We ran r2SCAN-L on Sr$_{2}$Zn$_{3}$Al$_{5}$ (P$\bar{4}$m2) (-3% isotropic strain within the (110) plane) (remark: doubtful) and found that its D(E) averaged from about 0.2 eV below to about 0.2 eV above E$_{F}$ is 0.338 states/eV per atom.
When AuCoS$_{2}$ (R$\bar{3}$m) is calculated with GGA-PBEsol, the formation energy per atom is -0.41 eV atom⁻¹.